Compound & System & Functional & Remark & Result \\
\hline
clean C54 TiSi$_2$(001) surface & surface Si atom (bonded to 4 Ti and 3 Si, and to N of the adsorbate; 0.1 Å below the adsorbate-free surface's top heavy atom) beside intact adsorbed NH, surface coverage 0.64 nm⁻² & RPBE ΔSCF on r2SCAN+rVV10 geometries & its lab check passed, but had no case like this; the thin slab distorts; the surface is metastable, as it has a lower form & binding energy of the Si 2p3/2 photoemission line (zero at the Fermi level, calibrated using one measured line) 99.88 eV; silicon 2p3/2 core-electron binding energy shift (ΔCEBE) from the same level in the substrate 0.80 eV \\
beta-Si$_3$N$_4$ (10-10) (clean surface) & surface Si atom (bonded to 3 N, and to F of the adsorbate; 0.4 Å above the adsorbate-free surface's top heavy atom; one of 2 alike) beside reacted WF6 (split into F4W (on N) and 2 × F (on Si)), surface coverage 0.76 nm⁻² & HSE06 ΔSCF on r2SCAN+rVV10 geometries & its lab check passed, but had no case like this; other products may be lower & E$_B$(Si 2p3/2) (adsorbate-free surface E$_{vac}$ = 0, calibrated to one experimental line) 108.52 eV; silicon 2p3/2 core-electron binding energy shift (ΔCEBE) from the same level in the substrate 1.09 eV \\
Si(100)-(2×1), with one Br on each dimer atom & surface Si atom (bonded to 3 Si, and to C of the adsorbate; 2.0 Å below the adsorbate-free surface's top heavy atom) beside reacted GaMe3 (split into C2H6BrGa (with Br from the slab, with no bond to the surface) and CH3 (on Si)), coverage 0.85 per nm² & r2SCAN ΔSCF on r2SCAN+rVV10 geometries & its lab check passed, but had no case like this; other products may be lower & E$_B$(Si 2p3/2) (adsorbate-free surface E$_{vac}$ = 0, calibrated to one experimental line) 104.86 eV; silicon 2p3/2 core-electron binding energy shift (ΔCEBE) from the same level in the substrate 0.17 eV; Si 2p3/2 BE shift from the substrate line (initial-state part only) -0.03 eV; final-state contribution to the Si 2p3/2 core-level shift relative to the substrate peak 0.20 eV \\
amorphous SiO2 with 4.1 F per nm² & Si atom (bonded to 3 O and C) of intact adsorbed (3-aminopropyl)triethoxysilane, coverage 0.69 per nm² & HSE06 ΔSCF on r2SCAN+rVV10 geometries & its lab check passed, but had no case like this; one small patch, and a learned potential made the glass; the surface is metastable, as it has a lower form & E$_B$(Si 2p3/2) (adsorbate-free surface E$_{vac}$ = 0, calibrated to one experimental line) 107.61 eV; silicon 2p3/2 core-electron binding energy shift (ΔCEBE) from the same level in the substrate -1.96 eV \\
pristine monoclinic HfO$_2$(001) & Si atom (in C6H16NSi; bonded to 2 H and N, and to O of the surface) of reacted SiH3(NiPr2) (split into C6H16NSi (on Hf and O) and H (on Hf)), surface coverage 0.95 nm⁻² & HSE06 ΔSCF on r2SCAN+rVV10 geometries & its lab check passed, but had no case like this; the surface is metastable, as it has a lower form; other products may be lower & E$_B$(Si 2p3/2) (adsorbate-free surface E$_{vac}$ = 0, calibrated to one experimental line) 107.26 eV \\